{"compound": "free-standing brookite TiO2(210) slab with 4 cation layers", "system": "7 adsorbed H2O per face per 73 Å² surface unit cell, indices based on a 9.2 × 5.4 × 5.1 Å unit cell", "method": "r²SCAN+rVV10", "remark": "not checked against measurements", "cation layer 1 effective coordination number (layers numbered from the surface, mean of top and bottom)": 5.7, "cation layer 2 effective coordination number (layers numbered from the surface, mean of top and bottom)": 5.8}